Q: What does r2SCAN+rVV10 give for the ligand transfer F* + GaCl3 → Cl* + GaFCl2, which hands Cl to a top Li atom (originally bonded to 5 F) on LiF(100) (1.18 nm² cell) (remark: the product has a lower form)?
A: The ZPE correction to the reaction energy (separated reactants → separated products) is 0.02 eV.

Q: What does harmonic transition-state theory on r2SCAN+rVV10//rev-vdW-DF2 give for the surface reaction CH3CHCH2_ads → CH3CHCH_ads + H_ads on single-crystal Rh(100) (remark: the same calculation in rev-vdW-DF2 missed its lab check on barriers)?
A: The log₁₀ of the forward rate constant kf (s⁻¹) at 200 °C is 11.2, the log₁₀ of the forward rate constant kf (s⁻¹) at 300 °C is 11.5, the log₁₀ of the forward rate constant kf (s⁻¹) at 400 °C is 11.7, the 300 °C reverse rate constant per site at unit coverages, log10(k/s⁻¹) is 8.0 and the log10 of the reaction probability per incident gas molecule at 300 °C is 0.0.

Task: estimate the r2SCAN meta-GGA result for Sc migration by the vacancy mechanism in RuTi (Pm-3m) (starting from Sc on Ru's site and a vacancy of Ru, whose lowest pair has Sc moved to Ti's site) (remark: a structure wasn't relaxed in its final electronic state).
Answer: net atomic charge of Sc from Bader analysis, lowest-energy state 1.45 e, magnetic moment of the scandium atom in the minimum-energy configuration 0.08 μ_B, defect-induced volume change upon relaxation, lowest-energy state 4.1 Å^3, closest Sc-Ru contact in the lowest-energy structure 2.67 angstrom and closest Sc-Ti contact in the lowest-energy structure 2.85 angstrom

Task: estimate the HSEsol result for the (P_Si–Al_Si) defect complex in disilicon dinitride oxide (Cmc21, No. 36) (lowest-energy structure taken separately for each charge) (remark: the pair may not be bound; not checked against measurements).
Answer: trap level Et − Ev (0/-2) 5.43 eV, rate of change with pressure of ET − EV for the (0/-2) level 46 meV/GPa and d(EC − ET)/dp, 0/-2 level 13 meV/GPa

Task: estimate the rev-vdW-DF2 result for CH2OH adsorbed on Ru(0001) precovered with 0.6 cymene per nm² (1.59 nm² cell, cymene: p-cymene).
Answer: shortest adsorbate-to-substrate C–Ru bond distance 2.13 angstrom, shortest adsorbate-to-substrate H–Ru bond distance 1.99 angstrom, shortest adsorbate-to-substrate O–Ru bond distance 2.27 angstrom, r_max(C–H), adsorbate-internal bonds 1.15 angstrom, d(C–O) in the adsorbate 1.48 angstrom and d(O–H) in the adsorbate 0.98 angstrom

Task: estimate the HSE06 hybrid DFT result for an adatom of Mn on free-standing monolayer 2H-WS2 (remark: not checked against measurements).
Answer: binding energy of the free neutral atom to the sheet (positive if bound) 0.09 eV

Q: What does RPBE on rescaled PBEsol geometries give for the [001] step on the (110) surface of tungsten disilicide (C11b type, unreconstructed, single-layer step, derived from a (320) vicinal slab, terrace width 11.3 Å) (remark: such dipoles came out smaller than the few measured ones)?
A: The electric dipole moment of one repeat length of step (positive for work function change ΔΦ < 0) is -0.438 D.

Q: What does r2SCAN meta-GGA give for the (H_i–Va_O) defect complex in alpha-quartz silica (P3221, No. 154) (spin-polarized, total moment 0 μB at charge state +1 and 1 μB at charge state 0) (remark: one charge is never the lowest (negative U); one vibration describes it poorly; such values missed their lab check)?
A: The mean number of phonons emitted (Huang–Rhys factor) on relaxing in charge state +1 from the charge 0 geometry is 79, the ħω_eff, charge state q = +1, along the +1/0 configuration coordinate is 32 meV, the ħω_eff, charge state q = 0, along the +1/0 configuration coordinate is 18 meV and the free-to-bound emission linewidth at 0 K (hole capture in charge state 0) is 0.54 eV.

Task: estimate the RPBE//rev-vdW-DF2 result for NH2 adsorbed on the (211) face of iridium with an existing adlayer of 1.6 acac/nm² (1.82 nm² cell, acac: acetylacetonate) (remark: the same calculation in rev-vdW-DF2 missed its lab check on clean surfaces; the layer has a lower arrangement that the search missed; the search may have missed a lower arrangement of the layer; the clean surface's cell may differ in width).
Answer: adsorption energy penalty vs. the clean surface (positive = weaker binding) 0.17 eV

Task: estimate the transition-state theory with Eckart tunneling on PW6B95-D3(BJ)//ωB97X-D3(BJ) result for the vapor-phase ligand metathesis of SiHF3 with BH3 giving SiH2F2 and BH2F (remark: not checked against measurements).
Answer: log10 of the high-pressure-limit rate constant (cm³ molecule⁻¹ s⁻¹) at 100 °C -20.2, log10 of the high-pressure-limit rate constant (cm³ molecule⁻¹ s⁻¹) at 200 °C -18.7, log10 of the high-pressure-limit rate constant (cm³ molecule⁻¹ s⁻¹) at 300 °C -17.7 and log10 of the high-pressure-limit rate constant (cm³ molecule⁻¹ s⁻¹) at 400 °C -17.0

Task: estimate the DD-PBE0 on HSE06 geometries result for the (Zn_Al–Mg_Al) defect complex in α-alumina (R-3c, No. 167) (charge -1, spin 1/2, about C1 symmetry, nucleus: Mg with 6 O at 1.93 to 2.09 Å, part of the defect, 1.98 Å from the atom with the most spin) (remark: HSE06, which gave the structure, may spread the hole too far).
Answer: site spin magnetisation (Voronoi-cell integration) -0.001 electrons

Q: What does r2SCAN meta-GGA give for an O atom (bonded to 2 In and 1 Ga; 3.73 Å from the defect) at an O vacancy (charge 0; the missing O was bonded to 2 In and 1 Ga; nearest metals Ga at 1.5 Å, In at 1.8 Å, In at 2.3 Å, Ga at 3.4 Å and Ga at 3.4 Å) in indium gallium oxide (amorphous, 1 In per 2 Ga) (remark: such values missed their lab check; a learned potential made the glass)?
A: The ¹⁷O quadrupolar coupling constant C_Q is 5.35 MHz and the electric field gradient asymmetry parameter is 0.31.

Task: estimate the r2SCAN meta-GGA result for an O atom (bonded to 3 In; 2.85 Å from the defect) at an O vacancy with one H 3.2 Å away (charge -1; as H on metal; the missing O was bonded to 2 In, 1 Ga and 1 Zn; the metals nearest to the vacant site are Ga at 1.5 Å, In at 1.9 Å, In at 2.1 Å, Ga at 3.7 Å and In at 3.8 Å) in amorphous In-Ga-Zn oxide (In:Ga:Zn = 4:1:1) (remark: not checked against measurements; a learned potential made the glass; it may ionize in a larger cell; metals trap two of the electrons, and in HSE06 such forms are almost never as stable as charge +1; includes a lasting rearrangement of the glass; without the cell's charged background, about 0.2 eV higher per unit of positive charge; with the core hole its sign may differ).
Answer: initial-state ΔBE(O 1s) vs. the O mean in the defect-free film -0.27 eV and change in the atom's initial-state O 1s binding energy on introducing the defect -0.14 eV

Task: estimate the optB86b-vdW on r2SCAN geometries result for Os migration by the vacancy mechanism in Ru2Al3 (I4/mmm) (on Ru's site, paired with a vacancy of Ru) (remark: not checked against measurements).
Answer: solute–vacancy binding energy (positive = attractive) 0.02 eV

Q: What does rev-vdW-DF2//r2SCAN+rVV10 give for the ligand transfer F* + SOCl2 → Cl* + SOFCl, which hands Cl to a top Zr atom (originally bonded to 5 F and 3 O) on m-ZrO2(-111) fluorinated to 18.0 F per nm² (surface unit cell of 1.33 nm²) (remark: not checked against measurements; the starting site has a lower form; the surface is metastable, as it has a lower form)?
A: The binding energy of the reactant on the surface before reaction (negative if bound) is -0.53 eV.

Task: estimate the r2SCAN meta-GGA result for a Ga atom (bonded to 4 O at 1.80 to 1.88 Å) in a-InGaZnO4 (cooling rate 3 K/ps) (undefected host, quenched structure no. 6) (remark: such values missed their lab check; a learned potential made the glass).
Answer: ⁷¹Ga quadrupolar coupling constant C_Q 18.2 MHz and electric field gradient asymmetry parameter 0.18

Task: estimate the r2SCAN+rVV10 result for the band of the umbrella of CH3 bonded to three Mo (mixed with the antisymmetric deformation of CH3 bonded to three Mo; one mode per cell) at the reacting site after the step InMe3 → InMe2* + Me* on Mo(110) with no preadsorbed species (1.1 nm² supercell) (remark: not checked against measurements; the product may have lower forms).
Answer: out-of-plane IR intensity per cell 9.6 km/mol

Task: estimate the DFT (PBEsol) result for zb-ZnO:Sn with Sn on 2.08% of cation sites and compensating cation vacancies on 2.08% (zero external stress, random alloy modelled by one Zn46SnO48 SQS) (remark: the same calculation in HSE06 missed its lab check).
Answer: theoretical energy gap (counting any defect levels) 0.40 eV

Task: estimate the ωB97M-V/SMD//B3LYP-D4 result for the aqueous oxidation of the Si-P bond of SiH2(OH)-PH2 (a cluster model of phosphorus-doped silicon) by H2SO5 (stepwise oxidation mechanism, with 3 additional explicit waters, etchant as a preformed complex at 1 M) (remark: this method missed its lab check).
Answer: reactant complex (RC) electronic energy relative to infinitely separated reactants -35.8 kJ mol⁻¹, electronic energy of the first transition state relative to the separated reactants (P-O forms, O-O breaks and H transfer) 37.8 kJ/mol, electronic energy of the first intermediate relative to the separated reactants (with the bond whole after the oxidant has split) -374.6 kJ/mol, electronic energy of the second transition state (2 hydrogen transfers) with respect to the isolated reactants -360.7 kJ mol⁻¹, electronic energy of the second intermediate relative to the separated reactants (with the bond whole after the oxidant has split) -383.0 kJ/mol and electronic energy of the third transition state relative to the separated reactants, Si-O forms and H transfer -363.5 kJ mol⁻¹

Q: What does r2SCAN+rVV10 give for the reaction CoCp(CO)2 → Co(C5H5)(CO)* + CO (neutral ligand's displacement) on β-Si3N4(0001) terminated with 6.0 NH2 and 6.0 NH groups per nm² (surface cell area 1.50 nm²)?
A: The d_Co-N (new bond, final state) is 1.99 angstrom.

Q: What does HSE06 on r2SCAN geometries give for a Ga atom (bonded to 5 O at 1.85 to 2.07 Å) in amorphous form of Ga2O3 (undefected host, quenched structure no. 6) (remark: such values missed their lab check; a learned potential made the glass)?
A: The ⁷¹Ga quadrupolar coupling constant C_Q is -20.6 MHz.

Q: What does r2SCAN meta-GGA give for a Zn atom (bonded to 4 O; 2.84 Å from the defect) at an O vacancy holding two H (charge +2; as one H on metal and a hydroxyl; the missing O was bonded to 2 In and 1 Ga; nearest metals In at 2.0 Å, In at 2.1 Å, Ga at 2.8 Å, Ga at 3.0 Å and Ga at 3.4 Å) in amorphous In-Ga-Zn oxide (In:Ga:Zn = 3:2:1) (remark: not checked against measurements; a learned potential made the glass; without the cell's charged background, about 0.2 eV higher per unit of positive charge; with the core hole its sign may differ)?
A: The initial-state ΔBE(Zn 1s) vs. the Zn mean in the defect-free film is 0.14 eV and the change in the atom's initial-state Zn 1s binding energy on introducing the defect is -0.01 eV.

Q: What does CCSD(T)//ωB97X-D3(BJ) give for gaseous CuBr2 (name: copper dibromide)?
A: The adiabatic EA is 4.40 eV.

Task: estimate the PBEsol ΔSCF on r2SCAN geometries result for the (O_N–O_N) defect complex in hexagonal boron nitride (at the measured lattice, charge 0, atom: O with 2 B at 1.36 to 1.40 Å, part of the defect) (remark: such values missed their lab check).
Answer: ΔEB(O 1s) relative to O_N (q = +1) -4.09 eV

Q: What does r2SCAN+rVV10 on r2SCAN geometries give for decohesion between adjacent (111) planes in lead telluride (Fm-3m, No. 225) (fracture surfaces ending in Te and Pb layers respectively, originally 1.89 Å apart) (remark: not checked against measurements; may depend on the slab's thickness)?
A: The work of cleavage into two relaxed (1×1) surfaces is 1.715 J m⁻² and the ideal work of separation W_sep to create two unrelaxed surfaces is 2.37 J m⁻².

Task: estimate the optB88-vdW//rev-vdW-DF2 result for the step NH3* + O* → NH2* + OH* on the C54 TiSi2(131) surface terminated by Si/Ti (setting a < b < c) (remark: the same calculation in rev-vdW-DF2 missed its lab check).
Answer: activation barrier from reactants adsorbed at infinite separation 1.24 eV

Task: estimate the HISS result for near-interface Si dangling bond (N3 backbonds) + SH, Si3N4 on polar GaN (N-face (000-1) GaN/a-Si3N4 interface 2, 1.0 Å into the Si3N4) (remark: one site in one model; the site was built around H, so may be tight; a lower structure may be missing; a nearby site is lower; a lower state of another sort isn't counted; not checked against measurements).
Answer: E_bind (>0 = bound) relative to free SH•, charge +1 before and after 0.46 eV

Task: estimate the rev-vdW-DF2//r2SCAN+rVV10 result for the reaction H2Se(g) → SeH* + H* (dissociative adsorption) at neighbouring atoms of two dimers in one row (bare Si and bare Si) on hydrogen-passivated (2×1) reconstruction of the silicon (001) surface, outside the reaction site (surface cell area 2.36 nm²) (remark: not checked against measurements).
Answer: pre-reaction adsorption energy, negative when bound -0.83 eV and energy of reaction, from isolated reactants to product -2.92 eV

Q: What does HSE06 hybrid DFT give for Au on Ge's site in rutile GeO2 (P42/mnm) (net spin 0 μB at charge +1 and 1 μB at charge 0, in a metastable form at charge 0)?
A: The configuration-coordinate difference ΔQ between the q = +1 and q = 0 equilibrium geometries is 1.39 amu^½ Å and the ΔR_max between charge states +1 and 0 is 0.15 angstrom.

Q: What does HSE06 hybrid DFT give for the (N_O–N_O) defect complex in rhombohedral lanthanum aluminate (lowest-energy structure taken separately for each charge) (remark: not checked against measurements)?
A: The trap level Et − Ev (+3/+2) is 1.71 eV.

Task: estimate the HSE06 hybrid DFT result for N substituting for O near the a-HfO2/a-InGa3Zn2O8 interface (interface 1, depth 2.3 Å into a-InGa3Zn2O8, CN(Ga) = 2, CN(In) = 1) (remark: one site in one model; shallow levels aren't counted; includes a wider rearrangement of the stack; a more oxidized form may be more stable; its depth differs with its charge).
Answer: energetically favored charge state with the Fermi level at the top of the valence band of amorphous InGa3Zn2O8 5 e and thermodynamically stable charge state for EF at the a-InGa3Zn2O8 CBM -1 e

Q: What does B3LYP-D4/C-PCM with no outer waters give for [Co(C3H3O4)(H2O)5]²⁺ in aqueous solution (octahedral, singlet, ligand bound by 1 carboxyl O, protonated at carboxyl O; ligand, in any protonation state: malonate)?
A: The largest harmonic wavenumber is 3766 cm-1.